Relaxed structures from a DFT study of Al(CH3)2Cl adsorbed on Al/Rh-terminated RhAl(110) precovered with 7.9 CH3 per nm²

They can include metastable forms and reference structures, such as a clean host or a free molecule. Learned potentials proposed many of the starting structures, and made any amorphous part.

A slab (Al33C10ClH30Rh32), relaxed in rev-vdW-DF2 with the first 32 atoms held:
106
Lattice="10.3569 0 0 -3.4523 9.7646 0 0 0 25" pbc="T T F"
Rh 0.863 1.221 6
Al 3.452 1.221 6
Rh 6.042 1.221 6
Al 8.631 1.221 6
Al 0 3.662 6
Rh 2.589 3.662 6
Al 5.178 3.662 6
Rh 7.768 3.662 6
Rh -0.863 6.103 6
Al 1.726 6.103 6
Rh 4.315 6.103 6
Al 6.905 6.103 6
Al -1.726 8.544 6
Rh 0.863 8.544 6
Al 3.452 8.544 6
Rh 6.042 8.544 6
Al 0 0 8.114
Rh 2.589 0 8.114
Al 5.178 0 8.114
Rh 7.768 0 8.114
Rh -0.863 2.441 8.114
Al 1.726 2.441 8.114
Rh 4.315 2.441 8.114
Al 6.905 2.441 8.114
Al -1.726 4.882 8.114
Rh 0.863 4.882 8.114
Al 3.452 4.882 8.114
Rh 6.042 4.882 8.114
Rh -2.589 7.324 8.114
Al 0 7.324 8.114
Rh 2.589 7.324 8.114
Al 5.179 7.324 8.114
Rh 0.836 1.238 10.193
Rh 6.066 1.203 10.188
Rh 2.612 3.645 10.188
Rh 7.741 3.681 10.188
Rh -0.84 6.086 10.189
Rh 4.289 6.122 10.192
Rh 6.067 8.526 10.19
Rh 0.839 8.561 10.194
Al 3.448 1.226 10.267
Al 8.625 1.221 10.265
Al -0.002 3.669 10.265
Al 5.171 3.66 10.264
Al 1.721 6.105 10.27
Al 6.904 6.11 10.267
Al -1.734 8.544 10.271
Al 3.451 8.55 10.27
Rh 7.758 0.02 12.316
Rh 4.297 2.453 12.317
Rh 0.846 4.893 12.319
Rh 7.751 7.329 12.329
Rh 2.537 0.034 12.366
Al 5.149 0.034 12.362
Al 10.319 0.014 12.379
Al 1.697 2.467 12.368
Al 6.87 2.46 12.365
Rh 9.445 2.481 12.359
Al 3.419 4.898 12.363
Rh 5.992 4.91 12.355
Al 8.602 4.909 12.37
Al -0.037 7.341 12.357
Al 5.154 7.347 12.366
Rh 2.544 7.361 12.373
C 4.998 1.944 14.34
C 1.562 4.371 14.338
C 5.064 9.309 14.333
C -1.943 6.851 14.375
C 2.303 0.203 14.519
C 9.192 2.675 14.509
C 5.76 5.055 14.506
C 2.385 7.483 14.554
H 4.965 0.889 14.661
H 5.972 2.336 14.676
H 1.491 3.32 14.67
H 2.554 4.725 14.668
H -1.971 5.799 14.702
H -0.971 7.257 14.701
H 5 8.266 14.686
H 6.058 9.67 14.652
H 7.783 0.127 14.909
H 2.386 1.234 14.887
H -0.358 2.067 14.944
H 8.237 2.279 14.877
H 4.225 2.474 14.917
H -1.049 3.703 14.876
H 6.592 4.472 14.928
H 4.824 4.62 14.877
H 0.813 4.934 14.912
H 5.838 6.08 14.884
H 3.164 6.8 14.923
H 1.392 7.151 14.884
H 7.634 7.382 14.939
H 2.591 8.517 14.86
H -0.315 9.39 14.943
H -2.084 9.532 14.893
H 6.307 0.424 16.93
H 4.562 0.058 17.011
H 0.198 6.407 17.124
H 1.529 5.224 17.25
Al 2.481 7.63 17.188
Cl 4.554 7.078 17.412
C 2.101 9.539 17.4
C 1.184 6.216 17.578
H 5.554 0.019 18.477
H 1.026 6.159 18.669

A slab (Al33C10ClH30Rh32), relaxed in rev-vdW-DF2 with the first 32 atoms held:
106
Lattice="10.3569 0 0 -3.4523 9.7646 0 0 0 25" pbc="T T F"
Rh 0.863 1.221 6
Al 3.452 1.221 6
Rh 6.042 1.221 6
Al 8.631 1.221 6
Al 0 3.662 6
Rh 2.589 3.662 6
Al 5.178 3.662 6
Rh 7.768 3.662 6
Rh -0.863 6.103 6
Al 1.726 6.103 6
Rh 4.315 6.103 6
Al 6.905 6.103 6
Al -1.726 8.544 6
Rh 0.863 8.544 6
Al 3.452 8.544 6
Rh 6.042 8.544 6
Al 0 0 8.114
Rh 2.589 0 8.114
Al 5.178 0 8.114
Rh 7.768 0 8.114
Rh -0.863 2.441 8.114
Al 1.726 2.441 8.114
Rh 4.315 2.441 8.114
Al 6.905 2.441 8.114
Al -1.726 4.882 8.114
Rh 0.863 4.882 8.114
Al 3.452 4.882 8.114
Rh 6.042 4.882 8.114
Rh -2.589 7.324 8.114
Al 0 7.324 8.114
Rh 2.589 7.324 8.114
Al 5.179 7.324 8.114
Rh 0.837 1.241 10.193
Rh 6.065 1.204 10.189
Rh 2.615 3.644 10.19
Rh 7.741 3.68 10.188
Rh -0.839 6.085 10.188
Rh 4.288 6.122 10.192
Rh 6.065 8.528 10.189
Rh 0.839 8.561 10.193
Al 3.45 1.228 10.27
Al 8.624 1.22 10.266
Al -0.002 3.667 10.265
Al 5.172 3.66 10.267
Al 1.72 6.102 10.27
Al 6.904 6.11 10.264
Al -1.733 8.546 10.267
Al 3.449 8.548 10.27
Rh 7.752 0.011 12.32
Rh 4.305 2.454 12.329
Rh 0.842 4.885 12.317
Rh 7.751 7.336 12.317
Rh 2.541 0.037 12.366
Al 5.15 0.029 12.357
Al 10.323 0.018 12.368
Al 1.701 2.471 12.379
Al 6.871 2.459 12.371
Rh 9.441 2.473 12.36
Al 3.423 4.898 12.368
Rh 6 4.919 12.355
Al 8.602 4.909 12.366
Al -0.042 7.339 12.361
Al 5.153 7.349 12.365
Rh 2.538 7.353 12.371
C 1.542 4.335 14.336
C -1.896 6.846 14.342
C 5.019 9.275 14.344
C 4.973 1.992 14.376
C 2.302 0.201 14.519
C 9.172 2.647 14.51
C 5.781 5.093 14.505
C 2.347 7.478 14.55
H 4.913 0.941 14.703
H 5.955 2.369 14.704
H 1.531 3.278 14.657
H 2.504 4.742 14.688
H -1.94 5.796 14.677
H -0.914 7.23 14.663
H 5.015 8.221 14.672
H 5.984 9.693 14.676
H 7.688 0.028 14.915
H 2.401 1.228 14.893
H -0.344 2.087 14.944
H 8.241 2.196 14.875
H 4.212 2.552 14.939
H -1.128 3.679 14.878
H 6.607 4.503 14.928
H 4.84 4.677 14.883
H 0.748 4.835 14.911
H 5.878 6.12 14.876
H 1.438 6.945 14.856
H 3.247 6.967 14.924
H 7.701 7.396 14.917
H 2.333 8.525 14.878
H -0.328 9.372 14.944
H -2.094 9.544 14.887
H -0.004 6.064 16.934
H -0.297 7.823 17.024
H 6.001 0.148 17.113
Al 2.244 7.342 17.195
H 4.136 9.108 17.256
Cl 3.514 5.613 17.414
C 0.328 7.001 17.409
C 3.085 9.068 17.577
H 0.102 6.906 18.485
H 3.072 9.246 18.666

A slab (Al33C10ClH30Rh32), relaxed in rev-vdW-DF2 with the first 32 atoms held:
106
Lattice="10.3569 0 0 -3.4523 9.7646 0 0 0 25" pbc="T T F"
Rh 0.863 1.221 6
Al 3.452 1.221 6
Rh 6.042 1.221 6
Al 8.631 1.221 6
Al 0 3.662 6
Rh 2.589 3.662 6
Al 5.178 3.662 6
Rh 7.768 3.662 6
Rh -0.863 6.103 6
Al 1.726 6.103 6
Rh 4.315 6.103 6
Al 6.905 6.103 6
Al -1.726 8.544 6
Rh 0.863 8.544 6
Al 3.452 8.544 6
Rh 6.042 8.544 6
Al 0 0 8.114
Rh 2.589 0 8.114
Al 5.178 0 8.114
Rh 7.768 0 8.114
Rh -0.863 2.441 8.114
Al 1.726 2.441 8.114
Rh 4.315 2.441 8.114
Al 6.905 2.441 8.114
Al -1.726 4.882 8.114
Rh 0.863 4.882 8.114
Al 3.452 4.882 8.114
Rh 6.042 4.882 8.114
Rh -2.589 7.324 8.114
Al 0 7.324 8.114
Rh 2.589 7.324 8.114
Al 5.179 7.324 8.114
Rh 0.821 1.234 10.178
Al 3.448 1.215 10.209
Rh 6.057 1.213 10.151
Al 8.632 1.225 10.239
Rh 2.585 3.668 10.213
Al 5.189 3.662 10.245
Rh 7.768 3.667 10.193
Rh -0.827 6.079 10.215
Rh 4.302 6.119 10.237
Al -1.722 8.549 10.228
Rh 0.887 8.531 10.227
Rh 6.046 8.524 10.181
Al 0 3.659 10.281
Al 1.739 6.098 10.314
Al 6.909 6.095 10.266
Al 3.463 8.537 10.271
Rh 2.604 0.019 12.227
Al 5.231 0.049 12.323
Rh 7.8 0.042 12.306
Al 1.731 2.369 12.319
Rh 4.321 2.382 12.274
Al 6.885 2.421 12.347
Rh 9.498 2.4 12.312
Al 3.486 4.824 12.343
Rh 6.067 4.831 12.345
Al 0.021 7.347 12.344
Rh -2.555 7.357 12.299
Al -1.704 4.92 12.358
Al 5.208 7.297 12.392
Al 6.907 9.724 12.363
Rh 0.907 4.833 12.453
Rh 2.611 7.389 12.47
C 1.757 0.712 14.154
C 2.196 4.505 14.245
C -0.432 5.135 14.21
C 1.302 7.901 14.227
H 3.302 4.43 14.342
H -1.532 4.985 14.336
C 3.983 7.206 14.26
H 0.198 8.009 14.317
C 4.566 2.025 14.383
H 5.085 7.257 14.417
C -2.475 7.471 14.439
H 0.771 0.346 14.484
H 1.765 1.764 14.497
C 6.05 4.765 14.508
H 1.665 8.858 14.628
H 4.31 1.006 14.683
H 1.848 3.584 14.734
H -0.261 6.114 14.665
H 2.508 0.204 14.775
H 5.567 2.244 14.766
Cl 8.977 2.399 14.814
H 3.718 6.267 14.757
H 6.974 7.966 14.791
H -1.633 8.058 14.822
H 3.853 2.69 14.887
H 6.846 4.095 14.869
H -0.029 4.362 14.862
H 5.107 4.379 14.907
H 1.906 5.349 14.877
H 6.224 5.757 14.928
H 7.918 6.484 14.898
H 1.588 7.123 14.945
H 3.592 8.026 14.87
Al 8.121 0.294 14.985
H 5.524 0.375 16.026
H -3.282 9.464 16.21
C 6.585 0.341 16.281
C 5.992 9.338 16.317
H 5.797 8.295 16.613
H 6.791 1.248 16.879
H 3.291 9.245 16.953
H 9.143 0.2 17.177

A slab (Al33C10ClH30Rh32), relaxed in rev-vdW-DF2 with the first 32 atoms held:
106
Lattice="10.3569 0 0 -3.4523 9.7646 0 0 0 25" pbc="T T F"
Rh 0.863 1.221 6
Al 3.452 1.221 6
Rh 6.042 1.221 6
Al 8.631 1.221 6
Al 0 3.662 6
Rh 2.589 3.662 6
Al 5.178 3.662 6
Rh 7.768 3.662 6
Rh -0.863 6.103 6
Al 1.726 6.103 6
Rh 4.315 6.103 6
Al 6.905 6.103 6
Al -1.726 8.544 6
Rh 0.863 8.544 6
Al 3.452 8.544 6
Rh 6.042 8.544 6
Al 0 0 8.114
Rh 2.589 0 8.114
Al 5.178 0 8.114
Rh 7.768 0 8.114
Rh -0.863 2.441 8.114
Al 1.726 2.441 8.114
Rh 4.315 2.441 8.114
Al 6.905 2.441 8.114
Al -1.726 4.882 8.114
Rh 0.863 4.882 8.114
Al 3.452 4.882 8.114
Rh 6.042 4.882 8.114
Rh -2.589 7.324 8.114
Al 0 7.324 8.114
Rh 2.589 7.324 8.114
Al 5.179 7.324 8.114
Rh 0.886 1.206 10.187
Rh 6.021 1.235 10.198
Rh 7.789 3.646 10.19
Rh 2.561 3.682 10.193
Rh -0.891 6.124 10.189
Rh 4.339 6.085 10.188
Rh 0.889 8.527 10.19
Rh 6.016 8.56 10.187
Al 3.446 1.221 10.267
Al 8.629 1.229 10.27
Al -0.007 3.665 10.264
Al 5.173 3.665 10.271
Al 1.725 6.112 10.266
Al 6.896 6.1 10.267
Al -1.727 8.549 10.26
Al 3.447 8.545 10.273
Rh 2.564 0.006 12.307
Al 10.331 0.024 12.342
Rh -0.871 2.47 12.317
Rh 6.02 4.888 12.329
Rh 2.573 7.332 12.324
Al 5.139 0.016 12.376
Rh 7.729 0.042 12.373
Al 1.686 2.46 12.382
Rh 4.256 2.467 12.365
Al 6.874 2.473 12.37
Rh 0.814 4.929 12.357
Al 3.423 4.907 12.371
Al 8.596 4.904 12.363
Al 5.145 7.336 12.358
Al -0.028 7.358 12.377
Rh 7.717 7.354 12.355
C -0.062 2.008 14.323
C -0.181 9.249 14.323
C 6.653 4.402 14.379
C 3.27 6.809 14.35
C 3.973 2.63 14.515
C 0.538 5.136 14.505
C 7.474 7.521 14.505
C 7.728 0.095 14.557
H 0.922 2.397 14.641
H -0.091 0.959 14.661
H 6.613 3.347 14.697
H 7.623 4.799 14.718
H 3.205 5.755 14.675
H 4.265 7.162 14.67
H -0.209 8.198 14.66
H 0.788 9.645 14.665
H 2.495 0.015 14.894
H 7.794 1.143 14.874
H 3.042 2.179 14.878
H -0.808 2.566 14.907
H 4.033 3.662 14.884
H 1.345 4.532 14.945
H -0.418 4.739 14.869
H 5.868 4.933 14.938
H 0.651 6.164 14.873
H -2.052 6.944 14.937
H 6.538 7.088 14.877
H 2.524 7.365 14.938
H -2.799 8.552 14.871
H 5.154 9.291 14.896
H 3.344 9.381 14.882
H 4.804 2.062 14.956
H 7.545 2.737 16.927
H 4.665 7.402 17.095
Al 7.511 0.15 17.15
H 6.149 8.384 17.232
Cl 1.913 9.658 17.233
H 9.186 2.121 17.269
C 8.116 1.982 17.492
C 5.098 8.305 17.553
H 7.974 2.217 18.56
H 5.105 8.139 18.643

A slab (Al33C10ClH30Rh32), relaxed in rev-vdW-DF2 with the first 32 atoms held:
106
Lattice="10.3569 0 0 -3.4523 9.7646 0 0 0 25" pbc="T T F"
Rh 0.863 1.221 6
Al 3.452 1.221 6
Rh 6.042 1.221 6
Al 8.631 1.221 6
Al 0 3.662 6
Rh 2.589 3.662 6
Al 5.178 3.662 6
Rh 7.768 3.662 6
Rh -0.863 6.103 6
Al 1.726 6.103 6
Rh 4.315 6.103 6
Al 6.905 6.103 6
Al -1.726 8.544 6
Rh 0.863 8.544 6
Al 3.452 8.544 6
Rh 6.042 8.544 6
Al 0 0 8.114
Rh 2.589 0 8.114
Al 5.178 0 8.114
Rh 7.768 0 8.114
Rh -0.863 2.441 8.114
Al 1.726 2.441 8.114
Rh 4.315 2.441 8.114
Al 6.905 2.441 8.114
Al -1.726 4.882 8.114
Rh 0.863 4.882 8.114
Al 3.452 4.882 8.114
Rh 6.042 4.882 8.114
Rh -2.589 7.324 8.114
Al 0 7.324 8.114
Rh 2.589 7.324 8.114
Al 5.179 7.324 8.114
Rh 0.821 1.235 10.178
Al 3.449 1.216 10.209
Rh 6.057 1.213 10.151
Al 8.632 1.226 10.239
Rh 2.585 3.668 10.214
Al 5.189 3.663 10.245
Rh 7.768 3.668 10.193
Rh -0.827 6.079 10.215
Rh 4.302 6.119 10.237
Rh 0.887 8.532 10.227
Rh 6.046 8.524 10.18
Al -1.721 8.55 10.228
Al 0 3.659 10.281
Al 1.74 6.099 10.314
Al 6.91 6.096 10.266
Al 3.463 8.538 10.27
Rh 2.606 0.022 12.228
Rh 7.8 0.043 12.305
Al 5.232 0.05 12.323
Al 1.731 2.369 12.321
Rh 4.324 2.384 12.274
Al 6.885 2.422 12.348
Rh 9.497 2.401 12.313
Al 3.487 4.826 12.343
Rh 6.07 4.834 12.345
Al 0.021 7.348 12.343
Rh -2.553 7.359 12.299
Al -1.703 4.922 12.358
Al 5.208 7.298 12.391
Al 6.906 9.725 12.36
Rh 0.909 4.834 12.454
Rh 2.611 7.391 12.47
C 1.769 0.722 14.157
C 2.199 4.512 14.245
C -0.429 5.136 14.211
C 1.305 7.907 14.227
H 3.305 4.437 14.342
H -1.529 4.991 14.339
C 3.986 7.212 14.259
H 0.201 8.013 14.318
C 4.575 2.035 14.383
H 5.088 7.264 14.416
C -2.469 7.479 14.438
H 0.784 0.356 14.488
H 1.778 1.775 14.498
C 6.052 4.777 14.508
H 1.667 8.865 14.627
H 4.324 1.016 14.684
H 1.852 3.592 14.736
H -0.254 6.114 14.668
H 2.522 0.216 14.777
H 5.575 2.258 14.765
Cl 8.968 2.409 14.819
H 3.722 6.274 14.76
H 6.978 7.97 14.79
H -1.628 8.068 14.821
H 3.861 2.698 14.887
H 6.845 4.105 14.871
H -0.028 4.361 14.861
H 5.108 4.395 14.909
H 1.909 5.357 14.875
H 6.229 5.769 14.925
H 7.928 6.491 14.898
H 1.593 7.131 14.947
H 3.594 8.034 14.867
Al 8.118 0.301 14.983
H 5.524 0.383 16.031
H -3.283 9.471 16.206
C 6.585 0.347 16.281
C 5.992 9.346 16.313
H 5.797 8.302 16.611
H 6.795 1.252 16.88
H 3.292 9.25 16.952
H 9.143 0.209 17.174
